Simulation summary

- wurtzite beryllia, +6.75% shear, axes [1-100] and [11-20]: HSE06+BSE Eb (lowest direct exciton) 0.643 eV, energy of the lowest optically active exciton 8.728 eV, index of refraction n at a wavelength of 589 nm accounting for electron-hole attraction 1.794 [experiment: unstrained BeO (hexagonal, P63mc): refractive index = 1.719 (293 K); unstrained BeO (wurtzite, P63mc): exciton binding energy = 175 meV]
- NbSc2LiO6 (R3), +4.5% biaxial strain in (0001), no Poisson relaxation: HSE06+BSE Eb (lowest direct exciton) 1.118 eV, energy of the lowest optically active exciton 4.491 eV, index of refraction n at a wavelength of 589 nm accounting for electron-hole attraction 2.189
- KB2AsO6 (R-3): HSE06+BSE Eb (lowest direct exciton) 1.575 eV, energy of the lowest optically active exciton 4.644 eV, index of refraction n at a wavelength of 589 nm accounting for electron-hole attraction 1.757
- YSeO3F (P21/m), -1.5% uniaxial strain along [100]: G0W0+BSE Eb (lowest direct exciton) 1.603 eV, energy of the lowest optically active exciton 5.176 eV, index of refraction n at a wavelength of 589 nm accounting for electron-hole attraction 1.758